Computed values

HfZr2S6, neutral sulfur vacancy (V_S) (next to 1 Hf and 2 Zr) in a sheet, relative to the pure elements, supercell of 27 atoms by r²SCAN (remark: doubtful: it includes the strain energy of another functional's geometry) => defect formation energy 3.62 eV
Ge2Si3 (P-1), neutral Ge vacancy (next to 1 Ge and 3 Si), 30-atom cell, Ge-rich by AM05 (remark: doubtful: it includes the strain energy of another functional's geometry) => defect formation energy 3.16 eV
Li9BiSb2 (Immm) by r²SCAN (remark: doubtful) => CBM effective mass 0.34 m₀
rutile WO2 (P42/mnm), (001) surface, 6.8 Å film by PBE => density of states within about 0.2 eV of the Fermi energy 0.169 states/eV per atom